HCOOH* → COOH* + H* on acac-precovered Ir(211) (1.6 acac/nm²), 1.82 nm² cell, acac: acetylacetonate / harmonic transition-state theory on rev-vdW-DF2 (remark: this method missed its lab check on clean surfaces' barriers; the layer has a lower arrangement that the search missed; counts from the reactant's rearranged layer; the top may be too high, as its layer is in a higher form than the reactant's; the search may have missed a lower arrangement of the layer) / log10 of the backward rate constant in s⁻¹ (300 °C, per site at unit coverages) -0.3
amorphous InGaZnO4 with 6.9 OH per nm², band of the O-H stretch of OH bonded to Ga (one mode per cell) at the reacting site after the step O-SiH2(NEt2)* + H2O → O-SiH2(OH)* + HNEt2 (earlier: SiH2(NEt2)2 binds at O-H and loses NEt2 as HNEt2), 1.2 nm² cell / DFT-PBEsol (remark: not checked against measurements; one small patch, and a learned potential made the glass; the product may have lower forms; rough, from few k-points) / infrared intensity (per cell, summed over both in-plane directions) 75 km/mol
wurtzite AlN, Ti–Zr complex (Ti_Al–Zr_Al), charge +1, spin 1/2, about Cs symmetry, nucleus: Zr with 5 N at 2.03 to 2.87 Å, part of the defect, 3.12 Å from the atom with the most spin / r2SCAN on HSE06 geometries (remark: not checked against measurements) / quadrupole coupling eQVzz/h of ⁹¹Zr -20.1 MHz
parallel-stacked CdCl₂ on top of ZrSe₂ with AbC CaB stacking, sites lettered from the bottom, anions in capitals, strained to a common lattice / r2SCAN+rVV10 (remark: not checked against measurements) / energy relative to AbC AbC stacking 66.14 meV per unit cell / interlayer spacing between the facing atomic planes 3.706 Å / electrostatic potential step (vacuum above minus below) 76.3 mV
diamond cubic Si, Au–Cr complex (Au_Si–Crᵢ), charge 0, spin 3/2, about C3v symmetry, nucleus: Si with 4 Si at 2.32 to 2.36 Å, 6.0 Å from the atom with the most spin, mean of 3 alike / PBEsol on HSE06 geometries (remark: may be spin-contaminated; sensitive to the k-mesh) / net spin on the atom (in its Voronoi cell) -0.009 electrons
HfF₄(100) with one added HfF₄ unit, ligand transfer F* + Sn(acac)2 → acac* + SnF(acac), which hands acac to the added Hf atom (originally bonded to 6 F), 1.52 nm² cell / RPBE//r2SCAN+rVV10 (remark: r2SCAN+rVV10 missed its lab check on barriers; a lower path may exist) / activation barrier (from the adsorbed state) 0.05 eV / transition-state energy (relative to the separated reactants) -0.20 eV / reverse barrier (from the adsorbed products) 0.62 eV
amorphous GeO2, one HF molecule, at one cell's bottleneck, in a ring of 9 Ge and 9 O atoms, centred 2.08 Å from the nearest atom of the undisturbed glass, closest contact H to O 2.19 Å / r2SCAN+rVV10 (remark: not checked against measurements; a learned potential made the glass) / barrier to permeation (highest point of the easiest path through the glass, relative to the free gas) -0.21 eV / barrier to diffusion (highest point of the easiest path through the glass, relative to the lowest site) 0.58 eV / zero-point correction to the barrier to permeation 0.04 eV
single Sn atom adsorbed on monolayer 1T-PtS₂ / transition-state theory on rev-vdW-DF2 with r2SCAN+rVV10's prefactor (remark: the same calculation in r2SCAN+rVV10 missed its lab check on barriers) / rate per path of hopping in the easiest direction (25 °C) 1.2e+11 s⁻¹
Al(N(CH3)2)3 adsorbed on Al-terminated RuAl(100) precovered with 14.9 Al per nm², 1.61 nm² cell / rev-vdW-DF2 (remark: the surface itself rearranges; the layer is metastable) / shortest bond from adsorbate Al to surface Al 2.58 Å / shortest bond from adsorbate N to surface Al 1.99 Å / longest Al-N bond length within the adsorbate 1.98 Å / longest C-N bond length within the adsorbate 1.49 Å
ZrC (space group Fm3̄m), Pd in solid solution, rich limits set by the pure elements or spontaneous vacancies, ignoring other compounds / DFT-r2SCAN (remark: this method missed its lab check; this route is in doubt) / equilibrium activation energy of diffusion by Zr vacancies, from its most stable site (Zr-rich) 11.61 eV / equilibrium activation energy of diffusion by Zr vacancies, from its most stable site (C-rich) 8.19 eV
the aqueous cleavage of the Si-O bond of Si(CH3)(OH)2-OSiH3 (a cluster model of a low-k organosilicate) by OH⁻, 6 further explicit waters, etchant at 1 mol/L, associative path / ωB97M-V/SMD//B3LYP-D4 (remark: this method missed its lab check) / gas-phase electronic part of the Gibbs energy barrier at 25 °C 57.1 kJ/mol / continuum solvation part of the Gibbs energy barrier at 25 °C -1.5 kJ/mol / zero-point part of the Gibbs energy barrier at 25 °C -0.4 kJ/mol / thermal enthalpy part of the Gibbs energy barrier at 25 °C -4.0 kJ/mol / entropic (-TΔS) part of the Gibbs energy barrier at 25 °C 9.9 kJ/mol
amorphous multicomponent oxide with In, Ga and Zn cations in a mole ratio of 1:4:1, O atom (bonded to 3 Ga; to 2 Ga without the defect; 2.74 Å from the defect) at an O vacancy holding one H (charge +1; as H on metal; the missing O was bonded to 3 Ga; nearest metals Ga at 1.7 Å, Ga at 1.9 Å, Ga at 2.4 Å, Ga at 3.6 Å and Ga at 3.8 Å) / HSE06 on r2SCAN geometries (remark: such values missed their lab check; a learned potential made the glass) / quadrupole coupling C_Q of ¹⁷O 5.45 MHz